Simulation summary

amorphous indium zinc oxide (5:1 In:Zn) with one O replaced by Cl (oxygen position formerly bound to one zinc (1.93 Å) and two indium atoms (2.10, 2.14 Å)) was studied in HISS (remark: a learned potential made the glass; not checked against measurements; one site in one model; includes a lasting rearrangement of the glass), where its (+/−) charge transition level below the CBM equals -1.16 eV.